Simulation summary

Q: What does DFT-HSE06 give for NiAs-type palladium monotelluride?
A: The near-Fermi-level density of states (DOS, window half-width ≈ 0.4 eV) is 0.408 states/eV per atom.